DFT results

Q: What does LDA give for V_N[0] in tetragonal Ca2ZnN2 in I4/mmm, tetragonal (calculated in a cell of 25 atoms) (remark: doubtful)?
A: The net magnetic moment of the simulation cell (spin only) is 0.268 μB and the highest spin magnetic moment among all atomic sites is 0.034 μB.

Task: estimate the rSCAN result for V_Sc[0] in orthorhombic Sc2InN3 in Immm, orthorhombic (calculated in a cell of 30 atoms) (remark: doubtful: the moment doesn't fit the electron count, so bands are partly filled on this k-mesh).
Answer: net magnetic moment of the simulation cell (spin only) 2.821 μB and highest spin magnetic moment among all atomic sites 0.265 μB

Task: estimate the r2SCAN result for Bi substituting for Sn (site 3 of 3) in Sn3SSe5 in P3m1 (1 in 12) (remark: doubtful: the moment doesn't fit the electron count, so bands are partly filled on this k-mesh).
Answer: net magnetic moment of the simulation cell (spin only) 0.556 μB and highest spin magnetic moment among all atomic sites 0.044 μB

Q: What does LDA give for Zn substituting for Ga in InGaSe2 in P-3m1 (under -1.2% of biaxial strain in the (0001) plane, 1 in 8) (remark: doubtful)?
A: The net magnetic moment of the simulation cell (spin only) is 0.000 μB and the highest spin magnetic moment among all atomic sites is 0.000 μB.

Q: What does PBEsol give for Al_Fe (site 2 of 2) in rhombohedral Fe2S3O12 (1/4 substitution)?
A: The net magnetic moment of the simulation cell (spin only) is 15 μB and the highest spin magnetic moment among all atomic sites is 4.046 μB.

Q: What does PBEsol give for C substituting for N (site 4 of 4) in α-Si3N4 in P31c (1 in 16)?
A: The net magnetic moment of the simulation cell (spin only) is 1 μB and the highest spin magnetic moment among all atomic sites is 0.382 μB.

Q: What does PW91 give for V_Mg[0] in B3 magnesium selenide (calculated in a cell of 32 atoms)?
A: The net magnetic moment of the simulation cell (spin only) is 2 μB and the highest spin magnetic moment among all atomic sites is 0.169 μB.

Q: What does LAK give for Bi_Se in trigonal Cd2HgSeTe2 in P3m1, trigonal (1/4 substitution) (remark: doubtful)?
A: The net magnetic moment of the simulation cell (spin only) is 0.976 μB.

Q: What does r2SCAN+D3(BJ) give for As_Te in hexagonal indium monotelluride (InTe) in P6_3/mmc, hexagonal (1/16 substitution) (remark: doubtful: the moment doesn't fit the electron count, so bands are partly filled on this k-mesh)?
A: The net magnetic moment of the simulation cell (spin only) is 0.556 μB and the highest spin magnetic moment among all atomic sites is 0.052 μB.

Q: What does MS2 give for Ti_Pt[0] in half-Heusler TiPtSn (calculated in a cell of 24 atoms)?
A: The net magnetic moment of the simulation cell (spin only) is 4 μB and the highest spin magnetic moment among all atomic sites is 1.280 μB.

Task: estimate the r2SCAN result for Hg_Ga in orthorhombic Ga2AlN3 in Imm2, orthorhombic (1/10 substitution).
Answer: net magnetic moment of the simulation cell (spin only) 1 μB and highest spin magnetic moment among all atomic sites 0.187 μB

Q: What does PBE give for Al substituting for Si (site 1 of 2) in MgSiO3 in Imm2 (16.7% Al) (remark: doubtful)?
A: The net magnetic moment of the simulation cell (spin only) is 0.008 μB and the highest spin magnetic moment among all atomic sites is 0.002 μB.

Task: estimate the r2SCAN result for a neutral Zn vacancy (site 2 of 2) in Zn2SnGeN4 in Pc (32-atom cell).
Answer: net magnetic moment of the simulation cell (spin only) 2 μB and highest spin magnetic moment among all atomic sites 0.354 μB

Task: estimate the r2SCAN result for V_Te[0] (site 2 of 4) in hexagonal ordered W0.25Mo0.75Te2 in P-6m2, hexagonal (calculated in a cell of 36 atoms).
Answer: net magnetic moment of the simulation cell (spin only) 2 μB and highest spin magnetic moment among all atomic sites 0.531 μB

Q: What does RPBE give for N_O (next to 5 Mg and 1 Zn) in monoclinic ordered Mg0.75Zn0.25O in C2/m, monoclinic (doped with 12.5% nitrogen)?
A: The net magnetic moment of the simulation cell (spin only) is 1 μB and the highest spin magnetic moment among all atomic sites is 0.215 μB.

Q: What does HSE03 give for Bi_Ge in tetragonal Zn2SiGeAs4 in I-4, tetragonal (1/4 substitution) (remark: doubtful)?
A: The net magnetic moment of the simulation cell (spin only) is 0.500 μB and the highest spin magnetic moment among all atomic sites is 0.042 μB.

Task: estimate the optB88-vdW result for Ba substituting for K in KO4Br in I41/a (1 in 4).
Answer: net magnetic moment of the simulation cell (spin only) 1 μB and highest spin magnetic moment among all atomic sites 0.350 μB

Task: estimate the PBE+D3(BJ) result for Cl substituting for Te in Ga4TeSe3 in P3m1 (1 in 4) (remark: doubtful).
Answer: net magnetic moment of the simulation cell (spin only) 0.223 μB and highest spin magnetic moment among all atomic sites 0.017 μB

Q: What does PBEsol give for Sb_Si (site 2 of 2) in tetragonal ScSi2TaO8 in I-4m2, tetragonal (1/6 substitution)?
A: The net magnetic moment of the simulation cell (spin only) is 1 μB and the highest spin magnetic moment among all atomic sites is 0.127 μB.

Q: What does PBEsol give for a neutral Cu interstitial in FePI in Pmn21 (24-atom cell) (remark: doubtful)?
A: The net magnetic moment of the simulation cell (spin only) is 0.265 μB and the highest spin magnetic moment among all atomic sites is 0.049 μB.

Task: estimate the r2SCAN result for In_Zn in rhombohedral ScZnAlO4 in R3m, rhombohedral (at a (0001) biaxial strain of -3% (ordered structure's axes), site fraction 1/4) (remark: doubtful).
Answer: net magnetic moment of the simulation cell (spin only) 0.124 μB and highest spin magnetic moment among all atomic sites 0.012 μB

Task: estimate the LDA result for V_Zr[0] in tetragonal ordered Zr0.5Hf0.5O2 in I-4m2, tetragonal (calculated in a cell of 30 atoms).
Answer: net magnetic moment of the simulation cell (spin only) 4 μB and highest spin magnetic moment among all atomic sites 0.585 μB

Q: What does PBE give for V_Zn[0] in spinel zinc gallate (calculated in a cell of 28 atoms)?
A: The net magnetic moment of the simulation cell (spin only) is 2 μB and the highest spin magnetic moment among all atomic sites is 0.415 μB.

Q: What does LDA give for Te_Cl in cubic caesium hexachloroplatinate (Cs2PtCl6) in Fm-3m, cubic (1/24 substitution)?
A: The net magnetic moment of the simulation cell (spin only) is 1 μB and the highest spin magnetic moment among all atomic sites is 0.442 μB.